Simulation summary

According to PET-OMat-S (machine-learned potential), Ca2RhNi2 in Immm has an E_form of -0.26 eV atom⁻¹. At the r²SCAN level, Cd2Mg2HgZnS6 in Cm shows an E_form of -1.03 eV atom⁻¹. At the r²SCAN level, Y6AlSnC2 in Fm-3m shows an E_form of -0.72 eV atom⁻¹. At the SCAN+rVV10 level, TiAu2 in I4/mmm shows an E_form of -0.66 eV atom⁻¹. At the SevenNet-0 (machine-learned potential) level, Hf3ZrTi2Au3Cu3 in Cmm2 shows an E_form of -0.33 eV atom⁻¹. At the r²SCAN level, YNbO4 (yttrium orthoniobate) in I4_1/amd shows an E_form of -3.35 eV atom⁻¹. According to mBEEF, Ti5TaAu2 in P-4m2 has an E_form of -0.45 eV atom⁻¹. At the GGA-PBEsol level, KZnSb in F-43m shows an E_form of -0.12 eV atom⁻¹. At the WC level, Cs2Na3LiAs2 in Pm shows an E_form of -0.49 eV atom⁻¹. At the r²SCAN level, ScAl2Si2 in P-3m1 shows an E_form of -0.33 eV atom⁻¹. At the DFT-LDA level, MgSnSbBi in R3m shows an E_form of 0.01 eV atom⁻¹. According to rVV10, LuHBrI in P6_3mc has an E_form of -1.50 eV atom⁻¹. At the DFT-LDA level, MgPt2Zn in P4/mmm shows an E_form of -0.74 eV atom⁻¹. According to r²SCAN, ScIn2AlN4 in Pmm2 has an E_form of -0.74 eV atom⁻¹. According to DFT-LDA, NiAs-type SnCu has an E_form of -0.01 eV atom⁻¹. At the MACE-MPA-0 (machine-learned potential) level, Pb2GeSe2Te in P3m1 shows an E_form of -0.40 eV atom⁻¹. According to GGA-PBEsol, Cs3TlIn2O6 in C2/m has an E_form of -1.33 eV atom⁻¹. At the r²SCAN level, MgRhSb in F-43m shows an E_form of -0.57 eV atom⁻¹. According to GGA-PBEsol, Na2AcYTeS3 in Pm has an E_form of -1.71 eV atom⁻¹. According to HSE, Ta3MoZn2C2 in P3m1 has an E_form of -0.39 eV atom⁻¹. At the rSCAN level, La2Co3Ge in R-3m (remark: doubtful: it includes the strain energy of another functional's geometry) shows an E_form of -0.12 eV atom⁻¹. At the HSE level, Sc2HgIn in Fm-3m shows an E_form of -0.50 eV atom⁻¹. At the DFT-LDA level, BiIn3S2Te4 in R3m (remark: doubtful: it includes the strain energy of another functional's geometry) shows an E_form of -0.28 eV atom⁻¹. According to r²SCAN, Ba2Ti3O8 in C2/m has an E_form of -3.33 eV atom⁻¹.